First-principles data

formula; symmetry; system; experimental value; functional; remark; result
Al2BP2As; I-4m2; -; -; HSE06; -; calculated minimum direct energy gap 1.638 eV
orthorhombic Bi₂S₃; -; -; Bi2S3 (Pnma): smallest direct gap = 1.7 eV (electrodeposited film); HSE06+D3(BJ); -; calculated minimum direct energy gap 2.063 eV
MgCdZn₂Te₄; I-42m, tetragonal; -; -; r2SCAN+rVV10; -; calculated minimum direct energy gap 1.755 eV
Al5PSb4; Imm2; -; -; HSE06; -; calculated minimum direct energy gap 1.403 eV
YAgSeS; P3m1, trigonal; ε_biax = -1% in the (0001) plane; -; BLYP; -; calculated minimum direct energy gap 1.745 eV
Pb2Sn2SeTe3; R3m; +0.5% biaxial strain in the (0001) plane; -; rev-vdW-DF2; -; calculated minimum direct energy gap 0.272 eV
In₄Al₃P₇; R3m, rhombohedral; -; -; HSE06; -; calculated minimum direct energy gap 2.146 eV
chalcopyrite CuBSe₂; I-42d, tetragonal; -4.5% [001] uniaxial strain; -; CAM-B3LYP; -; calculated minimum direct energy gap 5.003 eV
CaSeO4; Pmn21; -; -; HSE06; -; "calculated minimum direct energy gap 6.324 eV; reciprocal of the direction-averaged inverse hole effective mass 2.511 m_e"
Rb₄HCl₂Br; P2/m, monoclinic; -1% [100] uniaxial strain; -; GW (G0W0@HSE06); -; calculated minimum direct energy gap 6.536 eV
InGaSc₂N₄; R3m, rhombohedral; -; -; HSE06; -; calculated minimum direct energy gap 2.354 eV
RbCsBr2; R-3m; -; -; r2SCAN+SOC; -; calculated minimum direct energy gap 4.719 eV
Ag₂GeSeTe₂; Cmc2₁, orthorhombic; -; -; HISS+SOC; -; calculated minimum direct energy gap 0.775 eV
CdO; Fm-3m; +1.6% biaxial strain in the (001) plane, other dimensions held; CdO (Fm-3m): smallest direct gap = 2.22 eV (polycrystal, optical, degenerate n-type, annealed at 800 C, Burstein-shifted, photocurrent spectroscopy); HSE06; doubtful; calculated minimum direct energy gap 2.038 eV
Sb₂ScAlO₆; R3m, rhombohedral; applied [1-100]–[0001] shear of +1.5%; -; rev-vdW-DF2; -; calculated minimum direct energy gap 3.343 eV
RbBrF₂; P6₃/mmc, hexagonal; -; -; HSE06; -; calculated minimum direct energy gap 4.627 eV